Calculated properties

Crystal; Case; Functional; Remark; Result
near-interface Ga dangling bond with three N back-bonds at SiO2 on both polar faces of Al0.25Ga0.75N; 0.6 Å into the Al0.25Ga0.75N from interface 1, the metal face, (0001), of Al0.25Ga0.75N against SiO2, total charge 0, reaction: Ga• + H2O → Ga-OH + H; r2SCAN+rVV10; "one path at one site in one model; the released atom ends up bonded, not free; more than one step, with one saddle converged; the products have a lower arrangement; not checked against measurements"; reverse reaction barrier 0.04 eV
H-Si(111) surface with each top Si atom singly terminated; "etch step (*Si)SiI3 + I2(g) → *SiI + SiI4(g) (I2 breaking the last Si-Si back bond; once the site has reacted with 2 HI), periodic slab with a lateral area of 1.15 nm²"; r2SCAN+rVV10; "this method missed its lab check on barriers; a higher saddle may lie on the way; a lower path may exist; may include the relief of strain in an etched pit; other bonds change too; the etchant has already bound at the start; the saddle covers only part of the step; the saddle may be that of another motion"; activation energy Ea of the reverse reaction from an intermediate 2.82 eV
H-terminated AlN(0001); reaction InCH3(g) + H* → InH(CH3)* (insertion in a surface bond) at a surface Al atom, H-covered to 0.75 monolayer, 1.00 nm² periodic surface cell; RPBE//r2SCAN+rVV10; "not checked against measurements; a lower path may exist; other bonds change too"; activation energy of the reverse reaction 1.36 eV
N DB with two Si back bonds near the Si3N4/(001) Si interface; 1.6 Å into the amorphous Si3N4 from interface 1, total charge 0, reaction: N-H → bare N + H in a nearby bond; r2SCAN; "one path at one site in one model; the bonds that change differ from those named; the products have a lower arrangement; not checked against measurements"; "reverse reaction barrier 0.62 eV; reaction energy ΔEr (EFS − EIS) 1.65 eV"
α-cristobalite SiO2(101) slab with 4.9 single Si–OH groups per square nanometer of surface; "reaction Ge-O-H* + ZnEt2 → Ge-O-ZnEt* + C2H6 (next cycle's ligand exchange; following O-H* + GeCl4 → O-GeCl3* + HCl and then O-GeCl3* + H2O → O-GeCl2(OH)* + HCl and then O-GeCl2(OH)* + H2O → O-GeCl(OH)2* + HCl and then O-GeCl(OH)2* + H2O → O-Ge(OH)3* + HCl; the grafted Ge is bonded to one O of the surface), periodic cell with a 1.63 nm² cross section"; HSE06-D3(BJ)//r2SCAN+rVV10; "r2SCAN+rVV10 missed its lab check on barriers; other bonds change too"; backward activation energy from the adsorbed product complex 1.92 eV
hydroxylated anatase TiO2(001) (4.7 terminal OH nm⁻²); reaction O-H* + Sn(NMe2)4 → O-Sn(NMe2)3* + HNMe2 (first ligand exchange), 1.28 nm² slab cell; HSE06-D3(BJ)//r2SCAN+rVV10; "r2SCAN+rVV10 missed its lab check on barriers; a barrierless path may exist; a higher saddle may lie on the way; other bonds change too; the saddle covers only a later part of the step; the saddle covers only part of the step"; backward barrier from the adsorbed products 0.50 eV
Ge(100)-(2×1):H with one H on each dimer atom; "etch step Br(g) → Br (on its neighbour Ge), with none of the surface's bonds parted (the first reaction of Br• near the Ge-Ge back bond of (*Ge)GeBr3; once the site has reacted with 2 HBr), lateral cell area of 1.28 nm²"; r2SCAN+rVV10; "this method missed its lab check on barriers; a barrierless path may exist; a lower path may exist; another bond may react more easily; its electronic state is in doubt; semilocal DFT tends to lower or remove radicals' barriers; the etchant has already bound at the start; the saddle covers only part of the step; the saddle may be that of another motion"; activation energy of the reverse reaction 0.07 eV
regular O atom near the interface of Al2O3 on cation-terminated In0.5Ga0.5As(001); 0.8 Å into the amorphous Al2O3 from interface 2, the lower cation-terminated (001) face of In0.5Ga0.5As against Al2O3, total charge +1, reaction: H in a bond of the channel → H on the interface's O; r2SCAN; "one path at one site in one model; the bonds that change differ from those named; the products have a lower arrangement; not checked against measurements"; "reverse reaction barrier 0.86 eV; reaction energy ΔEr (EFS − EIS) 0.05 eV"